Computed values

compound & system & method & remark & result \\
\hline
reduced-density amorphous InGaZnO$_4$ (ρ = 4.75 g cm⁻³) & O atom (bonded to 2 In, 1 Ga and 1 Zn; 2.85 Å from the defect) at an O vacancy holding two H (charge +2; as one H on metal and a hydroxyl; the missing O was bonded to 2 In, 1 Ga and 1 Zn; nearest metals Zn at 2.0 Å, Ga at 2.1 Å, In at 2.6 Å, In at 2.7 Å and Ga at 3.3 Å) & HSE06 on r2SCAN geometries & such values missed their lab check; a learned potential made the glass & nuclear quadrupole coupling constant C_Q of ¹⁷O 3.02 MHz \\
(0001) face of alpha-quartz SiO$_2$ bearing 9.7 geminal silanols per square nanometer & etch step (*O)2Si(OH)2 + H2O(g) + H2O(g) → (*O)Si(OH)3 + *OH + H2O(g) (H2O breaking the Si-O back bond, with a second H2O as the proton's relay), 1.44 nm² cell & transition-state theory on HSE06-D3(BJ)//r2SCAN+rVV10 with a ωB97M-V cluster correction & r2SCAN+rVV10 missed its lab check on barriers & base-10 logarithm of the first-order rate constant in s⁻¹ for reaction of the adsorbed reactant at 25 °C -22.6; base-10 logarithm of the first-order rate constant in s⁻¹ for reaction of the adsorbed reactant at 250 °C -7.9; base-10 logarithm of the first-order rate constant in s⁻¹ for reaction of the adsorbed reactant at 600 °C -0.1 \\